{"formula": "rutile GeO2", "case": "vanadium on the germanium site, lowest-energy configuration for each charge state", "xc": "DD-r2SCAN", "remark": "the supercell may bias an open shell's anisotropy; not checked against measurements", "min eig(Pij), elastic dipole tensor, q = -1, EF − E_VBM = 0 (positive for expansion) [eV]": 4.6, "intermediate principal value of the force dipole tensor (elastic dipole, positive for dilation of the crystal) in the -1 charge state, EF at the valence band top [eV]": 9.8, "elastic dipole tensor, max. principal value (q = -1, EF at VBM, > 0 for expansion) [eV]": 11.4}
{"formula": "Ni3Si", "sg": "Pm-3m", "case": "L12 structure, in tension along [111], other stresses relaxed", "xc": "r²SCAN", "d(Ni–Si) of the most stretched bond at tensile strain ε = 0% [Å]": 2.448, "d(Ni–Si) of the most stretched bond at tensile strain ε = 1% [Å]": 2.463, "d(Ni–Si) of the most stretched bond at tensile strain ε = 2.5% [Å]": 2.485, "d(Ni–Si) of the most stretched bond at tensile strain ε = 5% [Å]": 2.523, "d(Ni–Si) of the most stretched bond at tensile strain ε = 7.5% [Å]": 2.561}
{"formula": "reaction Si2H6* → 2 SiH3* on Co/Si-terminated CoSi(100) precovered with 1.9 (Cp) per nm²", "case": "slab cell with a surface area of 1.56 nm²", "xc": "r2SCAN+rVV10//rev-vdW-DF2", "remark": "the same calculation in rev-vdW-DF2 missed its lab check on clean surfaces' barriers; it may split as it lands; the slab's lower magnetic state isn't used", "intrinsic activation energy of the surface step, from the adsorbed reactant [eV]": 0.61}
{"formula": "amorphous In-Ga mixed oxide with a molar In-to-Ga ratio of 1:5", "case": "O atom (neighbours Ga at 1.84 Å (which has 4 O), Ga at 1.89 Å (4 O), Ga at 1.95 Å (5 O); 2.71 Å from the defect) at an O vacancy (charge 0; the missing O was bonded to 3 Ga; nearest metals Ga at 1.5 Å, Ga at 1.8 Å, Ga at 2.4 Å, Ga at 2.9 Å and In at 3.6 Å), broadening width 1 eV, energies corrected to reproduce the experimental peak in ZnO", "xc": "r2SCAN with a full core hole", "remark": "such values missed their lab check; a learned potential made the glass", "E_onset (O K-edge, σ = 0.25 Mb) [eV]": 533.06, "centre of gravity of the oxygen K-edge X-ray absorption spectrum over 528–548 eV [eV]": 538.79, "O K-edge NEXAFS peak energy (sole peak) [eV]": 534.6}
{"formula": "gaseous Ca(OH)2", "case": "name: dihydroxocalcium", "xc": "binary-encounter-Bethe (BEB) theory on G0W0 levels//ωB97X-D3(BJ)", "remark": "not checked against measurements", "total ionization cross section at an incident electron energy of 10 eV [Å²]": 0.00414, "total ionization cross section at an incident electron energy of 12 eV [Å²]": 0.680, "total ionization cross section at an incident electron energy of 15 eV [Å²]": 1.77, "total ionization cross section at an incident electron energy of 20 eV [Å²]": 3.51, "total ionization cross section at an incident electron energy of 30 eV [Å²]": 5.66, "total ionization cross section at an incident electron energy of 50 eV [Å²]": 7.46}
{"formula": "Si", "case": "Zn_Si-Co_i, charge -1, spin 1, about C3v symmetry, nucleus: Co with 1 Zn at 2.40 Å and 9 Si at 2.48 to 2.78 Å, part of the defect and with the most spin", "xc": "DD-PBE0 on HSE06 geometries", "remark": "transition-metal guests' couplings missed their lab check; the orbital term is left out, and may be large", "one-third of the trace of the ⁵⁹Co hyperfine tensor [MHz]": -116, "b(⁵⁹Co) (defined by A∥ = a + 2b) [MHz]": 15.7}
{"formula": "hydroxylated hexagonal La2O3(0001) at a coverage of 10.0 OH per nm²", "case": "band of the O-H stretch of hydrogen-bonded OH bonded to two La (one mode per cell) at the reacting site before the step O-H* + HfCl4 → O-HfCl3* + HCl, 1.2 nm² per periodic cell", "xc": "PBEsol", "remark": "such values missed their lab check in r2SCAN+rVV10; one of several forms of this termination", "harmonic frequency [cm⁻¹]": 3478}
{"formula": "silicon nitride wet-etch step in which H2O cleaves the Si-N bond of the model cluster Si(NH2)2(OH)-NHSiH3 in aqueous solution", "case": "A-type (associative) path, +1 explicit H2O, neat water", "xc": "DLPNO-CCSD(T)/CBS//B3LYP-D4 plus ωB97M-V/SMD solvation", "remark": "this method missed its lab check", "complexation free energy at 25 °C (reactant complex minus separated reactants) [kJ/mol]": 15.6, "relative Gibbs free energy of TS1 (Si-O bond forming and 2 H transfers, 25 °C, separated reactants set to zero) [kJ/mol]": 82.9, "Gibbs free energy at 25 °C of adduct intermediate Int1 referenced to the infinitely separated reactants [kJ/mol]": -2.9, "ΔG(IM2) relative to isolated reactants (adduct, T = 25 °C) [kJ/mol]": 52.7, "ΔG(INT3, adduct) vs. separated reactants at 25 °C [kJ/mol]": 37.3, "Gibbs free energy of the fourth transition state (Si-N bond cleavage) relative to the separated reactants at 25 °C [kJ/mol]": 41.2}
{"formula": "intermediate 2 of the SiF3-NHSiH3 + H3PO4 reaction (Si–N cleavage, aqueous, silicon nitride cluster model)", "case": "4 further explicit waters, etchant at 1 mol/L, associative path; at this point: adduct", "xc": "B3LYP-D4/C-PCM", "interatomic distance r(Si-N) for the bond to the departing group [Å]": 1.920, "Si-O bond length (entering group) [Å]": 1.662, "angle between the newly formed bond and the leaving-group bond [deg]": 88}
{"formula": "amorphous oxide with a metal composition of In:Ga:Zn = 1:3:6", "case": "Ga atom (bonded to 5 O; 2.46 Å from the defect) at interstitial H (charge +1; as a hydroxyl; nearest metals Zn at 2.3 Å, Zn at 2.4 Å, Ga at 2.5 Å, Zn at 2.6 Å and Ga at 2.7 Å)", "xc": "r²SCAN", "remark": "such values missed their lab check; a learned potential made the glass", "⁷¹Ga C_Q [MHz]": 13.1, "quadrupolar asymmetry parameter ηQ": 0.71}
{"formula": "Al1 N1", "case": "Au_Al, spin magnetic moments of 2 and 1 μB in charge states 0 and -1, respectively", "xc": "HSE06", "remark": "from an extrapolated curve; such barriers missed their lab check, and real ones can be far lower", "classical barrier to hole trapping by the defect in charge state -1, from configuration-coordinate curves [eV]": 1.14}
{"formula": "C on Si's site with added H near the interface of SiO2 on 4H-SiC(11-20)", "case": "2.3 Å into the 4H-SiC from interface 1", "xc": "HSE06", "remark": "one site in one model; not checked against measurements", "ΔE_pass (molecular H2 reference, EF at 4H-SiC midgap, negative if exothermic) [eV]": 0.38}
{"formula": "reaction Si2H6* → 2 SiH3* on Si-terminated tetragonal WSi2(112) precovered with 14.5 Si per nm²", "case": "slab cell with a surface area of 1.24 nm²", "xc": "harmonic transition-state theory on rev-vdW-DF2", "remark": "this method missed its lab check on clean surfaces' barriers; the surface itself rearranges; the layer rearranges into a lower form than its reference; the search may have missed a lower arrangement of the layer", "log10(k_rev/s⁻¹) at 300 °C, per site at unit coverages": -11.1}
{"formula": "reaction of SiH2(N(CH3)2)(NH2) with NH3 in the gas phase to give SiH(N(CH3)2)(NH2)2 and H2", "xc": "ωB97X-D3(BJ)", "molar activation entropy from infinitely separated reactants along the singlet reaction path at 1 bar and 298 K [J/(mol K)]": -167.4, "ZPE contribution to ΔH‡ relative to the separated reactants on the singlet surface [kJ/mol]": 0.8}
{"formula": "monoclinic ZrO2", "sg": "P2_1/c", "case": "Tc_Zr, charge -1, spin 1, about C1 symmetry, nucleus: Tc with 6 O at 2.00 to 2.22 Å, part of the defect and with the most spin", "xc": "r2SCAN on HSE06 geometries", "remark": "not checked against measurements", "eQV_zz/h for the technetium-99 nucleus [MHz]": -52.8}
{"formula": "amorphous Ga-Zn mixed oxide with a molar Ga-to-Zn ratio of 5:1", "case": "O atom (bonded to 3 Ga at 1.84 to 2.03 Å) (the higher in coupling of 2 such), melt-quench model no. 4, without defects", "xc": "r2SCAN with semicore states", "remark": "such values missed their lab check; a learned potential made the glass", "nuclear quadrupole coupling constant C_Q of ¹⁷O [MHz]": 5.46}